Relaxed structures from a DFT study of the reaction Cr(CO)6 → Cr(CO)5* + CO (neutral ligand's displacement) on β-Si3N4(0001) with 6.0 NH2 and 6.0 NH per nm²

They can include metastable forms and reference structures, such as a clean host or a free molecule. Learned potentials proposed many of the starting structures, and made any amorphous part.

A slab (C6CrH45N69O6Si45), relaxed in r2SCAN+rVV10 with the first 60 atoms held:
172
Lattice="13.1581 0 0 -6.5791 11.3953 0 0 0 27.5" pbc="T T F"
H 10.907 0.976 6
H 6.859 1.361 6
H 1.971 1.461 6
H 4.328 4.775 6
H 0.28 5.159 6
H 8.55 5.26 6
H -2.251 8.573 6
H 6.859 8.958 6
H 1.971 9.058 6
H 4.546 1.866 6.36
H -0.657 2.727 6.36
H 9.269 3.005 6.359
H -2.033 5.664 6.36
H 5.922 6.525 6.36
H 2.689 6.803 6.359
H 4.546 9.463 6.36
H -0.657 10.323 6.36
H -3.89 10.602 6.359
N 8.772 0 7.197
Si 10.487 0.212 7.197
Si 7.731 1.379 7.197
Si 1.52 2.207 7.197
N -0.203 2.392 7.197
N 4.609 2.426 7.197
N 8.752 2.779 7.197
N 2.193 3.798 7.197
Si 3.908 4.011 7.197
Si 1.152 5.177 7.197
Si 8.099 6.006 7.197
N -1.97 6.225 7.197
N 6.376 6.191 7.197
N 2.173 6.577 7.197
N -4.386 7.597 7.197
Si -2.672 7.809 7.197
Si 7.731 8.975 7.197
Si 1.52 9.804 7.197
N -0.203 9.989 7.197
N 4.609 10.023 7.197
N -4.406 10.375 7.197
N 4.386 0 8.649
N 10.985 1.02 8.649
N 1.97 1.372 8.649
N 6.783 1.406 8.649
Si 5.059 1.591 8.649
Si -1.152 2.42 8.649
Si 9.251 3.586 8.649
N -2.193 3.799 8.649
N 4.406 4.818 8.649
N 0.203 5.205 8.649
N 8.549 5.171 8.649
Si -1.52 5.389 8.649
Si 5.427 6.218 8.649
Si 2.672 7.384 8.649
N 4.386 7.597 8.649
N -2.173 8.617 8.649
N 1.97 8.969 8.649
N 6.782 9.003 8.649
Si 5.059 9.188 8.649
Si -1.152 10.017 8.649
Si -3.908 11.183 8.649
N 8.772 0 10.131
Si 10.493 0.2 10.101
Si 7.738 1.39 10.102
Si 1.506 2.208 10.102
N -0.218 2.392 10.094
N 4.618 2.414 10.095
N 8.759 2.792 10.093
N 2.193 3.799 10.131
Si 3.914 3.999 10.102
Si 1.159 5.189 10.101
Si 8.085 6.006 10.101
N -1.962 6.212 10.093
N 6.36 6.191 10.096
N 2.182 6.59 10.096
N -4.386 7.597 10.131
Si -2.665 7.797 10.102
Si 7.738 8.987 10.102
Si 1.507 9.804 10.102
N -0.219 9.988 10.095
N 4.617 10.009 10.096
N -4.399 10.389 10.095
N 4.386 0 11.648
N 10.991 1.003 11.554
N 1.954 1.376 11.556
N 6.794 1.418 11.556
Si 5.075 1.587 11.556
Si -1.163 2.409 11.555
Si 9.246 3.601 11.555
N -2.193 3.798 11.646
N 4.411 4.803 11.557
N 0.215 5.219 11.554
N 8.531 5.174 11.554
Si -1.505 5.386 11.555
Si 5.418 6.208 11.559
Si 2.667 7.398 11.559
N -2.169 8.6 11.556
N 1.954 8.972 11.557
N 6.793 9.016 11.557
Si 5.073 9.185 11.559
Si -1.163 10.005 11.556
Si -3.912 11.198 11.556
N 4.386 7.597 11.655
N -0.155 2.424 12.935
N 4.561 2.452 12.938
N 8.755 2.721 12.935
N 6.424 6.215 12.942
N -2.021 6.25 12.935
N 2.171 6.523 12.942
N -0.157 10.018 12.938
N 4.563 10.053 12.942
N -4.404 10.321 12.938
Si 10.477 0.232 13.019
Si 7.724 1.362 13.018
Si 1.538 2.21 13.018
Si 3.897 4.025 13.017
Si 1.14 5.159 13.019
Si 8.121 6.004 13.019
Si -2.683 7.824 13.018
Si 7.724 8.959 13.017
Si 1.537 9.806 13.017
N 2.194 3.8 13.183
N 8.771 7.597 13.183
N 2.194 11.394 13.184
H 4.141 1.819 13.619
H 9.515 2.669 13.614
H -0.491 3.108 13.614
H -2.446 5.618 13.614
H 2.919 6.487 13.632
H 6.08 6.88 13.633
H 4.159 9.422 13.633
H -3.646 10.273 13.618
H -0.495 10.698 13.619
N 10.912 1.152 14.414
N 6.723 1.292 14.427
N 2.099 1.378 14.426
N 4.351 4.917 14.435
N 0.126 5.077 14.415
N 8.699 5.168 14.415
N -2.243 8.725 14.427
N 6.725 8.906 14.435
N 2.082 8.967 14.435
H 11.893 1.364 14.532
H 8.392 4.213 14.534
H -0.549 5.82 14.531
H 1.789 0.424 14.552
H 6.053 2.037 14.555
H 5.342 5.079 14.554
H 1.728 8.027 14.553
H -1.262 8.933 14.554
H 6.088 9.682 14.554
H 10.512 0.803 15.273
H 7.226 1.097 15.282
H 2.013 1.909 15.282
H 3.942 4.534 15.278
H 0.628 4.906 15.273
H 8.599 5.69 15.273
H -2.663 8.387 15.282
H 7.261 8.745 15.278
H 1.953 9.511 15.278
O 6.523 6.243 16.599
O 2.157 6.405 16.604
O 4.477 10.12 16.594
C 5.705 6.762 17.204
C 3.011 6.864 17.208
C 4.445 9.153 17.202
Cr 4.389 7.597 18.279
C 4.334 6.051 19.37
C 5.762 8.318 19.367
C 3.08 8.418 19.374
O 4.3 5.113 20.022
O 6.595 8.752 20.017
O 2.286 8.913 20.03

A slab (C6CrH45N69O6Si45), relaxed in r2SCAN+rVV10 with the first 60 atoms held:
172
Lattice="13.1581 0 0 -6.5791 11.3953 0 0 0 27.5" pbc="T T F"
H 10.907 0.976 6
H 6.859 1.361 6
H 1.971 1.461 6
H 4.328 4.775 6
H 0.28 5.159 6
H 8.55 5.26 6
H -2.251 8.573 6
H 6.859 8.958 6
H 1.971 9.058 6
H 4.546 1.866 6.36
H -0.657 2.727 6.36
H 9.269 3.005 6.359
H -2.033 5.664 6.36
H 5.922 6.525 6.36
H 2.689 6.803 6.359
H 4.546 9.463 6.36
H -0.657 10.323 6.36
H -3.89 10.602 6.359
N 8.772 0 7.197
Si 10.487 0.212 7.197
Si 7.731 1.379 7.197
Si 1.52 2.207 7.197
N -0.203 2.392 7.197
N 4.609 2.426 7.197
N 8.752 2.779 7.197
N 2.193 3.798 7.197
Si 3.908 4.011 7.197
Si 1.152 5.177 7.197
Si 8.099 6.006 7.197
N -1.97 6.225 7.197
N 6.376 6.191 7.197
N 2.173 6.577 7.197
N -4.386 7.597 7.197
Si -2.672 7.809 7.197
Si 7.731 8.975 7.197
Si 1.52 9.804 7.197
N -0.203 9.989 7.197
N 4.609 10.023 7.197
N -4.406 10.375 7.197
N 4.386 0 8.649
N 10.985 1.02 8.649
N 1.97 1.372 8.649
N 6.783 1.406 8.649
Si 5.059 1.591 8.649
Si -1.152 2.42 8.649
Si 9.251 3.586 8.649
N -2.193 3.799 8.649
N 4.406 4.818 8.649
N 0.203 5.205 8.649
N 8.549 5.171 8.649
Si -1.52 5.389 8.649
Si 5.427 6.218 8.649
Si 2.672 7.384 8.649
N 4.386 7.597 8.649
N -2.173 8.617 8.649
N 1.97 8.969 8.649
N 6.782 9.003 8.649
Si 5.059 9.188 8.649
Si -1.152 10.017 8.649
Si -3.908 11.183 8.649
N 8.772 0 10.13
Si 10.493 0.2 10.102
Si 7.738 1.39 10.101
Si 1.506 2.208 10.102
N -0.219 2.392 10.093
N 4.618 2.413 10.095
N 8.759 2.792 10.094
N 2.193 3.798 10.13
Si 3.914 3.999 10.102
Si 1.16 5.189 10.101
Si 8.084 6.006 10.102
N -1.962 6.212 10.094
N 6.36 6.191 10.095
N 2.181 6.591 10.095
N -4.386 7.597 10.131
Si -2.665 7.797 10.101
Si 7.739 8.987 10.102
Si 1.506 9.805 10.102
N -0.219 9.989 10.096
N 4.617 10.01 10.095
N -4.397 10.389 10.095
N 10.991 1.002 11.555
N 1.951 1.376 11.556
N 6.795 1.419 11.557
Si 5.075 1.587 11.557
Si -1.164 2.408 11.554
Si 9.247 3.602 11.554
N -2.193 3.798 11.644
N 4.411 4.8 11.557
N 0.216 5.217 11.554
N 8.529 5.174 11.556
Si -1.503 5.384 11.554
Si 5.415 6.207 11.557
Si 2.666 7.401 11.558
N -2.168 8.6 11.556
N 1.951 8.974 11.556
N 6.796 9.016 11.557
Si 5.076 9.184 11.556
Si -1.162 10.005 11.558
Si -3.912 11.199 11.558
N 4.387 0 11.652
N 4.385 7.597 11.65
N -0.161 2.421 12.936
N 4.563 2.45 12.942
N 8.76 2.724 12.936
N -2.02 6.247 12.934
N 6.42 6.218 12.939
N 2.169 6.525 12.939
N -0.156 10.016 12.943
N 4.568 10.051 12.938
N -4.402 10.319 12.939
Si 10.481 0.228 13.02
Si 7.729 1.363 13.015
Si 1.532 2.21 13.019
Si 3.896 4.024 13.02
Si 1.142 5.16 13.019
Si 8.114 6.005 13.019
Si -2.685 7.818 13.013
Si 7.724 8.959 13.021
Si 1.541 9.807 13.02
N 8.776 0 13.18
N 2.192 3.798 13.18
N 8.77 7.595 13.184
H 4.132 1.817 13.617
H 9.52 2.675 13.614
H -0.501 3.095 13.621
H -2.43 5.614 13.62
H 2.923 6.484 13.624
H 6.08 6.894 13.622
H 4.154 9.416 13.62
H -3.65 10.282 13.627
H -0.493 10.693 13.626
N 10.912 1.127 14.431
N 6.738 1.305 14.436
N 2.092 1.382 14.421
N 4.335 4.926 14.428
N 0.14 5.086 14.424
N 8.675 5.173 14.428
N -2.231 8.71 14.428
N 6.726 8.891 14.431
N 2.106 8.981 14.426
H 6.056 2.046 14.529
H -1.24 8.889 14.524
H 1.804 0.427 14.571
H 11.889 1.333 14.579
H 8.371 4.218 14.554
H 5.315 5.13 14.564
H -0.514 5.844 14.561
H 1.796 8.037 14.6
H 6.064 9.642 14.566
H 10.462 0.818 15.281
H 7.289 1.211 15.279
H 2.088 1.917 15.277
H 3.901 4.605 15.282
H 0.644 4.889 15.278
H 8.598 5.703 15.284
H -2.615 8.315 15.277
H 7.226 8.682 15.284
H 2.155 9.536 15.266
O 4.294 0.058 16.25
O -0.023 7.542 16.703
C -1.58 10.919 16.967
O 2 11.344 17.047
C -0.199 8.522 17.262
C 1.064 10.873 17.511
Cr -0.472 10.096 18.285
C -2.032 9.3 19.009
C 5.863 0.233 19.369
O -2.98 8.813 19.42
C 0.579 9.34 19.663
O 5.722 1.156 20.026
O 1.211 8.89 20.501

A slab (C6CrH45N69O6Si45), relaxed in r2SCAN+rVV10 with the first 60 atoms held:
172
Lattice="13.1581 0 0 -6.5791 11.3953 0 0 0 27.5" pbc="T T F"
H 10.907 0.976 6
H 6.859 1.361 6
H 1.971 1.461 6
H 4.328 4.775 6
H 0.28 5.159 6
H 8.55 5.26 6
H -2.251 8.573 6
H 6.859 8.958 6
H 1.971 9.058 6
H 4.546 1.866 6.36
H -0.657 2.727 6.36
H 9.268 3.005 6.359
H -2.033 5.664 6.36
H 5.922 6.525 6.36
H 2.69 6.803 6.359
H 4.546 9.463 6.36
H -0.657 10.323 6.36
H -3.89 10.602 6.359
N 8.772 0 7.197
Si 10.487 0.212 7.197
Si 7.731 1.378 7.197
Si 1.52 2.207 7.197
N -0.203 2.392 7.197
N 4.609 2.426 7.197
N 8.752 2.779 7.197
N 2.193 3.798 7.197
Si 3.908 4.011 7.197
Si 1.152 5.177 7.197
Si 8.099 6.006 7.197
N -1.97 6.225 7.197
N 6.376 6.19 7.197
N 2.173 6.577 7.197
N -4.386 7.597 7.197
Si -2.672 7.809 7.197
Si 7.731 8.975 7.197
Si 1.52 9.804 7.197
N -0.203 9.989 7.197
N 4.609 10.023 7.197
N -4.406 10.375 7.197
N 4.386 0 8.649
N 10.985 1.02 8.649
N 1.97 1.372 8.649
N 6.782 1.406 8.649
Si 5.059 1.591 8.649
Si -1.152 2.42 8.649
Si 9.251 3.586 8.649
N -2.193 3.798 8.649
N 4.406 4.818 8.649
N 0.203 5.205 8.649
N 8.549 5.171 8.649
Si -1.52 5.39 8.649
Si 5.427 6.218 8.649
Si 2.672 7.384 8.649
N 4.386 7.597 8.649
N -2.173 8.617 8.649
N 1.97 8.969 8.649
N 6.782 9.003 8.649
Si 5.059 9.188 8.649
Si -1.152 10.017 8.649
Si -3.908 11.183 8.649
N 8.772 0 10.13
Si 10.493 0.2 10.102
Si 7.738 1.39 10.102
Si 1.506 2.208 10.102
N -0.219 2.392 10.094
N 4.617 2.413 10.095
N 8.759 2.792 10.095
N 2.193 3.798 10.13
Si 3.914 3.999 10.102
Si 1.159 5.189 10.102
Si 8.084 6.006 10.102
N -1.962 6.212 10.095
N 6.36 6.19 10.095
N 2.181 6.591 10.095
N -4.386 7.597 10.132
Si -2.665 7.797 10.101
Si 7.738 8.987 10.102
Si 1.506 9.805 10.102
N -0.219 9.989 10.096
N 4.617 10.01 10.095
N -4.398 10.389 10.096
N 10.991 1.002 11.556
N 1.951 1.376 11.556
N 6.794 1.419 11.557
Si 5.074 1.587 11.557
Si -1.163 2.408 11.555
Si 9.247 3.602 11.555
N -2.193 3.798 11.646
N 4.411 4.8 11.557
N 0.216 5.217 11.555
N 8.53 5.174 11.557
Si -1.503 5.384 11.555
Si 5.415 6.207 11.557
Si 2.666 7.401 11.558
N 4.385 7.597 11.65
N -2.168 8.6 11.557
N 1.951 8.974 11.556
N 6.796 9.016 11.557
Si 5.076 9.184 11.556
Si -1.162 10.005 11.558
Si -3.912 11.199 11.558
N 4.386 0 11.652
N -0.16 2.42 12.937
N 4.562 2.451 12.941
N 8.759 2.724 12.937
N -2.019 6.248 12.936
N 6.42 6.218 12.939
N 2.17 6.525 12.939
N -0.156 10.015 12.943
N 4.567 10.051 12.938
N -4.403 10.32 12.94
Si 10.48 0.228 13.021
Si 7.728 1.363 13.016
Si 1.534 2.21 13.019
Si 3.896 4.025 13.02
Si 1.143 5.16 13.019
Si 8.115 6.005 13.02
Si -2.685 7.819 13.014
Si 7.723 8.959 13.021
Si 1.54 9.807 13.02
N 8.775 0 13.18
N 2.193 3.798 13.181
N 8.77 7.595 13.184
H 4.132 1.818 13.616
H 9.52 2.674 13.615
H -0.5 3.094 13.622
H -2.428 5.615 13.622
H 2.924 6.484 13.624
H 6.081 6.895 13.622
H 4.153 9.416 13.619
H -3.65 10.28 13.626
H -0.494 10.691 13.628
N 10.913 1.127 14.431
N 6.734 1.306 14.435
N 2.098 1.382 14.421
N 4.336 4.927 14.428
N 0.141 5.088 14.426
N 8.676 5.174 14.428
N -2.233 8.714 14.428
N 6.723 8.891 14.43
N 2.108 8.978 14.423
H 6.053 2.048 14.524
H -1.243 8.892 14.53
H 1.809 0.427 14.571
H 11.89 1.334 14.576
H 8.371 4.219 14.555
H 5.316 5.131 14.563
H -0.511 5.846 14.565
H 1.796 8.035 14.597
H 6.062 9.642 14.566
H 10.464 0.819 15.281
H 7.286 1.22 15.279
H 2.09 1.917 15.277
H 3.902 4.606 15.282
H 0.645 4.887 15.279
H 8.601 5.704 15.285
H -2.624 8.327 15.278
H 7.223 8.679 15.283
H 2.158 9.533 15.264
O 4.294 0.022 16.367
O -0.029 7.577 16.708
O 2.068 11.384 16.964
C -1.534 10.921 17.063
C -0.147 8.555 17.285
C 1.152 10.911 17.462
Cr -0.336 10.132 18.323
C -1.823 9.341 19.192
C 6.066 0.28 19.406
C 0.817 9.377 19.617
O -2.718 8.858 19.712
O 5.962 1.208 20.063
O 1.512 8.919 20.399

A slab (C5CrH45N69O5Si45), relaxed in r2SCAN+rVV10 with the first 60 atoms held:
170
Lattice="13.1581 0 0 -6.5791 11.3953 0 0 0 27.5" pbc="T T F"
H 10.907 0.976 6
H 6.859 1.361 6
H 1.971 1.461 6
H 4.328 4.775 6
H 0.28 5.159 6
H 8.55 5.26 6
H -2.251 8.573 6
H 6.859 8.958 6
H 1.971 9.058 6
H 4.546 1.866 6.36
H -0.657 2.727 6.36
H 9.269 3.005 6.359
H -2.033 5.664 6.36
H 5.922 6.525 6.36
H 2.689 6.803 6.359
H 4.546 9.463 6.36
H -0.657 10.323 6.36
H -3.89 10.602 6.359
N 8.772 0 7.197
Si 10.487 0.212 7.197
Si 7.731 1.379 7.197
Si 1.52 2.207 7.197
N -0.203 2.392 7.197
N 4.609 2.426 7.197
N 8.752 2.779 7.197
N 2.193 3.798 7.197
Si 3.908 4.011 7.197
Si 1.152 5.177 7.197
Si 8.099 6.006 7.197
N -1.97 6.225 7.197
N 6.376 6.191 7.197
N 2.173 6.577 7.197
N -4.386 7.597 7.197
Si -2.672 7.809 7.197
Si 7.731 8.975 7.197
Si 1.52 9.804 7.197
N -0.203 9.989 7.197
N 4.609 10.023 7.197
N -4.406 10.375 7.197
N 4.386 0 8.649
N 10.985 1.02 8.649
N 1.97 1.372 8.649
N 6.783 1.406 8.649
Si 5.059 1.591 8.649
Si -1.152 2.42 8.649
Si 9.251 3.586 8.649
N -2.193 3.799 8.649
N 4.406 4.818 8.649
N 0.203 5.205 8.649
N 8.549 5.171 8.649
Si -1.52 5.389 8.649
Si 5.427 6.218 8.649
Si 2.672 7.384 8.649
N 4.386 7.597 8.649
N -2.173 8.617 8.649
N 1.97 8.969 8.649
N 6.782 9.003 8.649
Si 5.059 9.188 8.649
Si -1.152 10.017 8.649
Si -3.908 11.183 8.649
N 8.77 0 10.127
Si 10.49 0.206 10.103
Si 7.738 1.392 10.102
Si 1.506 2.206 10.102
N -0.219 2.39 10.094
N 4.617 2.41 10.095
N 8.759 2.793 10.094
N 2.192 3.798 10.128
Si 3.913 3.996 10.1
Si 1.157 5.187 10.101
Si 8.088 6.007 10.101
N -1.962 6.212 10.093
N 6.362 6.19 10.094
N 2.178 6.591 10.092
N -4.383 7.597 10.128
Si -2.662 7.798 10.103
Si 7.74 8.985 10.102
Si 1.507 9.806 10.099
N -0.218 9.985 10.101
N 4.612 10.01 10.1
N -4.397 10.388 10.095
Si 2.67 7.397 11.548
N 10.972 1.015 11.553
N 1.957 1.375 11.554
N 6.797 1.42 11.556
Si 5.077 1.586 11.557
Si -1.166 2.408 11.555
Si 9.247 3.602 11.555
N -2.193 3.801 11.647
N 4.408 4.799 11.552
N 0.212 5.22 11.552
N 8.529 5.173 11.554
Si -1.507 5.387 11.556
Si 5.416 6.2 11.552
N 4.388 7.592 11.649
N -2.164 8.597 11.559
N 1.962 8.979 11.557
N 6.798 9.002 11.557
Si 5.079 9.18 11.553
Si -1.156 9.999 11.57
Si -3.907 11.198 11.556
N -2.185 11.39 11.658
N -0.155 2.415 12.933
N 4.557 2.452 12.934
N 8.753 2.734 12.94
N 6.42 6.206 12.935
N -2.019 6.251 12.937
N 2.186 6.504 12.928
N 4.58 10.065 12.928
N -4.41 10.327 12.938
Si 10.493 0.24 13.033
Si 7.721 1.376 13.025
Si 1.539 2.204 13.021
Si 3.894 4.023 13.017
Si 1.135 5.149 13.017
Si 8.116 5.998 13.022
Si -2.688 7.822 13.022
Si 7.735 8.958 13.016
Si 1.551 9.84 13.008
N -0.144 10.008 12.965
N 8.785 0.016 13.181
N 2.19 3.796 13.174
N 8.765 7.587 13.17
H 4.133 1.821 13.614
H 9.502 2.707 13.63
H -0.497 3.083 13.623
H -2.426 5.616 13.623
H 2.966 6.398 13.579
H -3.653 10.273 13.62
H -0.474 10.708 13.632
H 6.029 6.809 13.652
H 4.884 9.61 13.781
H 1.652 7.948 14.237
H 3.046 8.709 14.264
N 10.952 1.1 14.44
N 6.702 1.3 14.408
N 2.111 1.387 14.427
N 4.324 4.936 14.421
N 0.14 5.091 14.422
N 8.672 5.181 14.434
N -2.272 8.743 14.409
N 2.052 8.873 14.413
H 6.004 2.026 14.491
H -1.305 8.989 14.55
N 6.754 8.955 14.452
H 1.835 0.431 14.585
H 11.914 1.354 14.595
H 8.359 4.239 14.609
H 5.305 5.07 14.613
H -0.537 5.828 14.556
H 6.491 9.855 14.833
H 7.126 8.398 15.209
H 10.439 0.942 15.292
H 7.183 1.16 15.284
H 2.095 1.928 15.28
H 3.819 4.687 15.261
H 0.632 4.885 15.28
H 8.7 5.73 15.281
H -2.708 8.478 15.28
Cr 2.06 9.065 16.624
C 2.156 7.179 16.732
C 3.937 9.165 16.736
C 2.054 10.938 16.657
O 8.678 0.685 16.811
C 0.18 9.036 16.822
O 2.237 6.043 16.892
O 5.062 9.259 16.961
O -0.93 9.036 17.118
C 2.09 9.1 18.454
O 2.107 9.12 19.606

A slab (C5CrH45N69O5Si45), relaxed in r2SCAN+rVV10 with the first 60 atoms held:
170
Lattice="13.1581 0 0 -6.5791 11.3953 0 0 0 27.5" pbc="T T F"
H 10.907 0.976 6
H 6.859 1.361 6
H 1.971 1.461 6
H 4.328 4.775 6
H 0.28 5.159 6
H 8.55 5.26 6
H -2.251 8.573 6
H 6.859 8.958 6
H 1.971 9.058 6
H 4.546 1.866 6.36
H -0.657 2.727 6.36
H 9.269 3.005 6.359
H -2.033 5.664 6.36
H 5.922 6.525 6.36
H 2.689 6.803 6.359
H 4.546 9.463 6.36
H -0.657 10.323 6.36
H -3.89 10.602 6.359
N 8.772 0 7.197
Si 10.487 0.212 7.197
Si 7.731 1.379 7.197
Si 1.52 2.207 7.197
N -0.203 2.392 7.197
N 4.609 2.426 7.197
N 8.752 2.779 7.197
N 2.193 3.798 7.197
Si 3.908 4.011 7.197
Si 1.152 5.177 7.197
Si 8.099 6.006 7.197
N -1.97 6.225 7.197
N 6.376 6.191 7.197
N 2.173 6.577 7.197
N -4.386 7.597 7.197
Si -2.672 7.809 7.197
Si 7.731 8.975 7.197
Si 1.52 9.804 7.197
N -0.203 9.989 7.197
N 4.609 10.023 7.197
N -4.406 10.375 7.197
N 4.386 0 8.649
N 10.985 1.02 8.649
N 1.97 1.372 8.649
N 6.783 1.406 8.649
Si 5.059 1.591 8.649
Si -1.152 2.42 8.649
Si 9.251 3.586 8.649
N -2.193 3.799 8.649
N 4.406 4.818 8.649
N 0.203 5.205 8.649
N 8.549 5.171 8.649
Si -1.52 5.389 8.649
Si 5.427 6.218 8.649
Si 2.672 7.384 8.649
N 4.386 7.597 8.649
N -2.173 8.617 8.649
N 1.97 8.969 8.649
N 6.782 9.003 8.649
Si 5.059 9.188 8.649
Si -1.152 10.017 8.649
Si -3.908 11.183 8.649
Si 10.491 0.201 10.1
Si 7.738 1.391 10.102
Si 1.504 2.208 10.102
N -0.22 2.393 10.094
N 4.615 2.412 10.091
N 8.76 2.791 10.093
N 2.191 3.8 10.129
Si 3.913 3.998 10.099
Si 1.157 5.189 10.103
Si 8.087 6.008 10.102
N -1.96 6.212 10.095
N 6.362 6.191 10.093
N 2.182 6.591 10.094
N -4.384 7.598 10.13
Si -2.663 7.797 10.104
Si 7.738 8.987 10.102
Si 1.506 9.802 10.104
N -0.218 9.983 10.097
N 4.613 10.008 10.099
N -4.4 10.388 10.093
N 2.191 11.391 10.133
N 10.98 1.005 11.55
Si 5.073 1.582 11.549
Si 2.681 7.393 11.55
N 1.951 1.377 11.553
N 6.793 1.419 11.553
Si -1.167 2.408 11.556
Si 9.245 3.604 11.554
N -2.193 3.801 11.647
N 4.413 4.798 11.551
N 0.218 5.234 11.561
N 8.529 5.176 11.555
Si -1.505 5.389 11.561
Si 5.421 6.202 11.555
N -2.164 8.597 11.561
N 1.951 8.966 11.571
N 6.795 9.015 11.557
Si 5.079 9.188 11.561
Si -1.168 10.006 11.557
Si -3.917 11.2 11.554
N -2.197 11.393 11.641
N 4.394 7.598 11.651
N -0.158 2.417 12.932
N 4.557 2.44 12.929
N 8.746 2.733 12.934
N 6.42 6.214 12.94
N -2.021 6.254 12.943
N 2.225 6.502 12.943
N -0.163 10.047 12.946
N 4.552 10.066 12.937
N -4.413 10.326 12.934
Si 10.471 0.249 13.024
Si 7.712 1.379 13.024
Si 1.534 2.205 13.021
Si 3.898 4.008 13.009
Si 1.147 5.156 13.024
Si 8.115 6.001 13.024
Si -2.69 7.826 13.025
Si 7.725 8.96 13.021
Si 1.534 9.835 13.012
N 8.767 0.011 13.188
N 2.193 3.794 13.171
N 8.765 7.592 13.177
H 3.039 6.328 13.543
H 4.141 1.809 13.614
H 9.502 2.691 13.618
H -0.507 3.074 13.629
H -2.437 5.62 13.625
H 6.067 6.872 13.633
H -3.667 10.291 13.627
H -0.481 10.78 13.584
H 4.406 9.464 13.74
H 2.025 7.895 14.125
N 10.882 1.193 14.4
N 6.706 1.299 14.417
N 2.099 1.382 14.428
N 4.321 4.916 14.405
N 0.151 5.108 14.426
N 8.679 5.177 14.43
N -2.275 8.744 14.423
N 6.731 8.914 14.433
N 1.82 8.843 14.478
H -1.329 9.07 14.541
H 1.78 0.438 14.587
H 11.857 1.357 14.601
H 6.029 2.035 14.554
H 8.362 4.231 14.582
H 5.287 5.152 14.575
H -0.535 5.837 14.552
H 6.243 9.761 14.688
H 0.861 8.725 14.8
H 10.378 0.953 15.24
H 7.159 1.048 15.283
H 2.064 1.927 15.279
H 3.852 4.658 15.261
H 0.626 4.901 15.293
H 8.638 5.717 15.284
H -2.693 8.456 15.296
H 7.186 8.53 15.25
C 4.031 7.608 16.366
O 4.933 6.902 16.458
C 4.149 10.08 16.464
Cr 2.682 8.915 16.564
O 5.121 10.681 16.625
C 1.52 10.357 16.933
C 1.424 7.567 16.998
O 0.87 11.254 17.238
O 0.729 6.728 17.36
C 3.089 8.883 18.344
O 3.35 8.858 19.467
